Computed values

Crystal  Space group  Theory  Volume [Å³ per atom]
Tl4N2Br5  C2/m  r²SCAN+rVV10  29